Calculated properties

When lead-site bismuth in clausthalite (PbSe) (1 of 16 replaced) is calculated with LDA (remark: doubtful: it includes the strain energy of another functional's geometry), the substitution energy E_sub is 0.8 eV.
When the (010) surface of InScN2 (space group Pna21) (10.6 Å film) is calculated with PBE, the E_vac − E_CBM is 2.8 eV.
We ran LDA on neutral interstitial silicon in ordered Ge0.1Si0.9 (space group Cm) (Si-rich limit, 30-atom supercell) (remark: doubtful: it includes the strain energy of another functional's geometry) and found that its formation enthalpy is 3.3 eV.
When a neutral silicon-site vacancy (site 5 of 5) in CSi5 (space group P3m1) (Si-rich limit, 24-atom supercell) is calculated with PBEsol, the formation enthalpy is 2.1 eV.
When the (100) facet of FeB-type TiSi (space group Pnma) (film thickness 6.5 Å) is calculated with PBEsol, the vacuum work function is 3.0 eV.
We ran PBE on yttrium scandium aluminum nitride (YSc3Al2N6) (space group Pm) and found that its hole effective mass (harmonic mean over directions) is 0.476 mₑ and its ΔE_mix vs. P2/m YSc5N6 and P2/m YAl5N6 is 74.69 meV/atom.
We ran WC on the (111) surface of diamond cubic Si (space group Fd-3m) (9.4 Å film, hydrogen-capped) and found that its E_vac − E_CBM is 3.8 eV.
When the (11-20) facet of magnesium tin arsenide (MgSnAs2) (space group R3m) (film thickness 6.5 Å) is calculated with PBE, the ionization potential is 5.0 eV.
When the (001) facet of intermetallic Fe2CoNi (space group Cmcm) (film thickness 8.1 Å) is calculated with PBEsol, the mean nearest-neighbour distance is 2.375 Å, the vertical distance between the film's topmost and bottommost nuclei is 6.260 Å and the shortest nearest-neighbor distance is 2.342 Å.
We ran r2SCAN+rVV10 on cobalt nickel boride (CoNiB2) (space group Pmn21) (remark: doubtful: it includes the strain energy of another functional's geometry) and found that its heat of formation is -0.3 eV per atom.
When NbWMo2S8 (space group P1) is calculated with PBE+D3(BJ), the unit-cell edge length a is 3.192 Å, the unit cell dimension b is 5.535 Å and the c-axis length is 12.36 Å.
We ran PET-MAD-S 1.6 (machine-learned potential) on a neutral silicon-site vacancy (site 2 of 4) in platinum palladium silicide (Pt3PdSi4) (space group Pm) (pure-element reservoirs, 32-atom supercell) and found that its formation enthalpy is 0.9 eV.
When the (11-20) facet of intermetallic FePd (space group R-3m) (film thickness 5.4 Å) is calculated with PBE, the vacuum work function is 4.4 eV.
We ran PBE on the (11-20) facet of silver subfluoride (Ag2F) (space group P-3m1) (film thickness 6.1 Å) and found that its vacuum work function is 4.7 eV.
When Zn5S2Se2Te (space group I-4m2) is calculated with PBE, the lowest optical phonon frequency at Γ (imaginary shown as negative) is 35.29 cm⁻¹.
When a two-dimensional crystal of TaSn2S3Se3 (space group Cm) (2-layer-thick film) is calculated with r2SCAN+D3(BJ)+SOC, the calculated energy band gap is 0.0 eV.
We ran PBE on the (001) facet of palladium bismuth antimonide (PdBiSb) (space group P-1) (film thickness 12.6 Å) and found that its density of electronic states g(E) within roughly 0.2 eV on either side of the Fermi level is 0.509 states/eV per atom.
We ran PBE on the (11-20) facet of barium silicide (BaSi2) (space group P6/mmm) (film thickness 4.1 Å) and found that its vacuum work function is 3.3 eV.
We ran r2SCAN on the (110) facet of ordered Ge0.5Si0.5O2 (space group C2221) (film thickness 14.9 Å) and found that its mean nearest-neighbour distance is 1.638 Å, its vertical distance between the film's topmost and bottommost nuclei is 13.90 Å and its shortest nearest-neighbor distance is 1.593 Å.
When strontium titanium iron oxide (Sr2TiFeO6) (space group Fm-3m) is calculated with r2SCAN, the unit-cell edge length a is 7.743 Å.
We ran Tersoff (force field) on SiGe7 (space group P-43m) and found that its Hill shear modulus is 57.68 GPa, its polycrystalline Young's modulus (Hill) is 138.9 GPa, its mixing energy relative to Si and Ge in the Fd-3m structure is 3.595 meV/atom, its Poisson's ratio (Voigt–Reuss–Hill average) is 0.204, its empirically predicted hardness HV is 8.709 GPa and its longitudinal sound velocity vl (polycrystalline) is 5.572 km s⁻¹.
We ran PBEsol on Se substituting for Te in a sheet of MoTe2 (1 in 24) and found that its unit-cell edge length a is 3.482 Å, its thickness between the outermost atoms is 3.704 Å, its average bond length at the dopant site (3 nearest neighbors) is 2.523 Å and its per-atom area change ΔA/A0 is -0.571 %.
We ran LDA on Ti2CN (space group R-3m) and found that its unit-cell edge length a is 2.983 Å and its c-axis length is 14.64 Å.
When the (001) facet of tetragonal WSi2 (space group I4/mmm) (film thickness 15.7 Å) is calculated with AM05, the surface energy σ is 2.9 J/m2.